Compound & Case & Theory & Remark & Result \\
\hline
clean molybdenum (110) surface & (cyclopentadienyl)indium adsorbed on a full inhibitor layer of aniline (bound by aniline → C6H6N* + ½ H2; 2.6 per nm²), 1.54 nm² supercell & transition-state theory on optB88-vdW//r²SCAN+rVV10 & not checked against measurements; with estimated vibrations & Arrhenius activation energy of molecular desorption (250 °C) 0.52 eV; log10 of the rate constant of molecular desorption in s⁻¹ (150 °C) 9.9; log10 of the rate constant of molecular desorption in s⁻¹ (250 °C) 11.1; log10 of the rate constant of molecular desorption in s⁻¹ (350 °C) 11.9 \\
(OH + H)/Si(100)-(2×1) (1 OH and 1 H per dimer, all OH on the same side of the row) & MoCl5 adsorbed on a full inhibitor layer of (dimethylamino)trimethylsilane (bound by SiMe3(NMe2) + H* → SiC3H9* + C2H7N; 3.4 per nm²), less one molecule per cell,, 1.18 nm² supercell & r²SCAN+rVV10 & an electron may have moved between the precursor and the surface & shortest distance from the molecule's Cl to the surface's H 2.10 Å; height of the precursor's Mo above the undisturbed layer's top heavy atom 0.5 Å \\
amorphous Al2O3 with 7.2×10¹⁴ OH/cm² & reaction O-[C3H9Si]* + ZnEt2 → O-ZnEt* + [C3H9Si]Et (ZnEt2 = diethylzinc) at a full inhibitor layer of (dimethylamino)trimethylsilane (bound by SiMe3(NMe2) + H* → SiC3H9* + C2H7N; 2.7 per nm²), less one molecule per cell,, 1.11 nm² supercell & HSE06-D3(BJ)//r²SCAN+rVV10 & not checked against measurements; one patch of a glass that a learned potential made; the slab has a lower form & transition-state energy (relative to the separated reactants) 1.19 eV; activation barrier (from the adsorbed state) 2.44 eV; reaction energy (from the separated reactants to the adsorbed products) -0.11 eV; reaction energy (from the separated reactants to the separated products) 0.56 eV \\
hydroxylated m-ZrO2(-111) with 4.5 bridging OH/nm² & reaction O-H* + Ru(cymene)(chd) → O-Ru(cymene)(chd·H)* (Ru(cymene)(chd) = (1,3-cyclohexadiene)(p-cymene)ruthenium), 1.33 nm² supercell & optB88-vdW//r²SCAN+rVV10 & not checked against measurements & reaction energy (from the separated reactants to the adsorbed products) -0.46 eV \\
clean TiN(100) surface & reaction [C6H4N3]* + Mo(CO)6 → [C6H4N3]Mo(CO)5* + CO at a full inhibitor layer of benzotriazole (bound by benzotriazole → C6H4N3* + ½ H2; 5.0 per nm²), 1.78 nm² supercell & rev-vdW-DF2//r²SCAN+rVV10 & not checked against measurements; from a constrained structure, not a true saddle & transition-state energy (relative to the separated reactants) 6.39 eV; activation barrier (from the adsorbed state) 6.70 eV \\
bare a-HfO2 & tetrakis(dimethylamido)hafnium adsorbed on a full inhibitor layer of butanethiol (bound by BuSH → C4H9S* + H*; 0.8 per nm²), 1.19 nm² supercell, gas pressure 10 Pa & transition-state theory on ωB97M-V//r²SCAN+rVV10 & not checked against measurements; one patch of a glass that a learned potential made; with estimated vibrations & log10 of the equilibrium fractional coverage by the intact molecule, ignoring reactions (250 °C) 0.0 \\
clean tungsten (110) surface & reaction MoCl5 → MoCl5* (between the inhibitors) at a full inhibitor layer of pinacolborane (bound by HBpin → BC6H12O2* + ½ H2; 2.7 per nm²), 1.48 nm² supercell & r²SCAN+rVV10 & not checked against measurements; the inhibitors move aside, over an unknown barrier; the top may be a constrained point on the way into the layer & transition-state energy (relative to the separated reactants) -1.15 eV \\
clean ruthenium (0001) surface & reaction C2F3O2* + H2O → CF3COOH + OH* at a full inhibitor layer of CF3COOH (bound by CF3COOH → C2O2F3* + ½ H2; 6.3 per nm²), 1.57 nm² supercell & r²SCAN+rVV10 & this method missed its lab check on layers' densities and losses & activation barrier (from the adsorbed state) 1.24 eV; transition-state energy (relative to the separated reactants) -0.10 eV; reaction energy (from the separated reactants to the adsorbed products) -0.25 eV; reaction energy (from the separated reactants to the separated products) 0.00 eV; desorption energy of the gaseous product 0.25 eV \\
Si0.5Ge0.5(100)-(2×1), with one H on each dimer atom & reaction Ge-H* + MoO2Cl2 → Ge-Cl* + MoHO2Cl, 1.22 nm² cell & HSE06-D3(BJ)//r²SCAN+rVV10 & not checked against measurements; one random arrangement of the alloy & reaction energy (from the separated reactants to the adsorbed products) -0.10 eV; reaction energy (from the separated reactants to the separated products) 0.55 eV; desorption energy of the gaseous product 0.65 eV \\
β-Si3N4(0001) with 6.0 OH and 6.0 NH per nm², carrying the product of O-H* + Ru(EtCp)(NC4H4) → O-Ru(EtCp)* + pyrrole & H2 adsorbed, 1.50 nm² supercell & transition-state theory on ωB97M-V//r²SCAN+rVV10 & not checked against measurements; the slab has a lower form & Arrhenius activation energy of molecular desorption (250 °C) 0.49 eV; log10 of the rate constant of molecular desorption in s⁻¹ (150 °C) 9.4; log10 of the rate constant of molecular desorption in s⁻¹ (250 °C) 10.5; log10 of the rate constant of molecular desorption in s⁻¹ (350 °C) 11.3; log10 of the rate constant of molecular desorption in s⁻¹ (450 °C) 11.8 \\
amorphous SiO2 with 4.1×10¹⁴ OH/cm² & MoCl5 adsorbed on a full inhibitor layer of octylphosphonic acid (bound by OctPO3H2 + OH* → PC8H18O3* + H2O; 4.1 per nm²), less one molecule per cell,, 1.45 nm² supercell, gas pressure 10 Pa & transition-state theory on optB88-vdW//r²SCAN+rVV10 & not checked against measurements; one patch of a glass that a learned potential made; the reference layer relaxed to a lower form; the slab has a lower form; with estimated vibrations & log10 of the equilibrium fractional coverage by the intact molecule, ignoring reactions (400 °C) -6.6 \\
bare CoSi2(111), ending in a Si-Co-Si trilayer & reaction Hf(NMe2)4 → Hf(NMe2)3* + NMe2* (Hf(NMe2)4 = tetrakis(dimethylamido)hafnium) at a full inhibitor layer of aniline (bound by aniline → C6H6N* + H*; 3.6 per nm²), 1.10 nm² cell & rev-vdW-DF2//r²SCAN+rVV10 & not checked against measurements; a surface atom is drawn up, over an unknown barrier; from a constrained structure, not a true saddle & transition-state energy (relative to the separated reactants) 3.14 eV; activation barrier (from the adsorbed state) 3.79 eV; shift of the transition-state energy by the inhibitor (inhibited less uninhibited surface, each at its best site) 5.74 eV \\
La2O3(0001) (hexagonal, hydroxylated, 10.0 OH/nm²) & tricarbonyl(trimethylenemethane)ruthenium adsorbed on a full inhibitor layer of aniline (bound by aniline + OH* → C6H6N* + H2O; 3.3 per nm²), 1.20 nm² supercell & r²SCAN+rVV10 & not checked against measurements; includes a rearrangement of the surface; the slab has a lower form; the surface has many forms, and lower ones may exist & molecular adsorption energy (negative if bound) -0.70 eV \\
amorphous MoO3 with 4.1 OH/nm² (model of the native oxide on Mo) & reaction MoCl5 → MoCl4* + Cl* at a full inhibitor layer of butylphosphonic acid (bound by BuPO3H2 + OH* → PC4H10O3* + H2O; 3.4 per nm²), 1.46 nm² supercell, gas pressure 10 Pa & transition-state theory on rev-vdW-DF2//r²SCAN+rVV10 & not checked against measurements; a lower path may exist; a product has no bond to the surface, and might desorb; a structure isn't fully relaxed; a surface atom is drawn up, over an unknown barrier; from a constrained structure, not a true saddle; may be too low, as electrons probably enter the slab's coarsely sampled conduction band; one patch of a glass that a learned potential made; the product can fall back, so it assumes a further step that takes 1 s; with estimated vibrations & log10 of the net rate per site in s⁻¹, ignoring competing reactions (250 °C) 0.0; log10 of the net rate per site in s⁻¹, ignoring competing reactions (400 °C) -2.8; log10 of the net rate per site in s⁻¹, ignoring competing reactions (550 °C) -4.8 \\
wurtzite CoO(0001) with 5.7 bridging OH per nm² (a model of cobalt's native oxide) & HfCl4 adsorbed on a full inhibitor layer of butanethiol (bound by BuSH + OH* → C4H9S* + H2O; 5.7 per nm²), less one molecule per cell,, 1.40 nm² cell, gas at 10 Pa & transition-state theory on HSE06-D3(BJ)//r²SCAN+rVV10 & not checked against measurements; with estimated vibrations & log10 of the equilibrium fractional coverage by the intact molecule, ignoring reactions (250 °C) -3.1 \\
amorphous TiO2 with 4.1×10¹⁴ OH/cm² & reaction O-H* + TiCl4 → O-TiCl3* + HCl at a full inhibitor layer of (dimethylamino)trimethylsilane (bound by SiMe3(NMe2) + H* → SiC3H9* + C2H7N; 3.4 per nm²), less one molecule per cell,, 1.46 nm² supercell, gas pressure 10 Pa & transition-state theory on ωB97M-V//r²SCAN+rVV10 & not checked against measurements; one patch of a glass that a learned potential made; with estimated vibrations & log10 of the net rate per site in s⁻¹, ignoring competing reactions (150 °C) 1.4; log10 of the net rate per site in s⁻¹, ignoring competing reactions (250 °C) 1.3; log10 of the net rate per site in s⁻¹, ignoring competing reactions (350 °C) 1.0 \\
H-terminated Ge(100)-(2×1), one H per surface dimer atom & reaction MoO2Cl2 → MoO2Cl* + Cl*, 1.28 nm² supercell & optB88-vdW//r²SCAN+rVV10 & not checked against measurements & reaction energy (from the separated reactants to the adsorbed products, with the surface annealed) -0.07 eV \\
hydroxylated rutile SnO2(110), with 4.7 terminal OH and 4.7 bridging OH per nm² & reaction O-H* + RuO4 → O-RuO3(OH)*, 1.29 nm² supercell, gas pressure 10 Pa & transition-state theory on HSE06-D3(BJ)//r²SCAN+rVV10 & r2SCAN+rVV10 missed its lab check on sticking probabilities; includes a surface proton's move; sensitive to the slab's thickness; the product is barely a minimum & log10 of the reverse rate constant in s⁻¹ (250 °C) 12.8 \\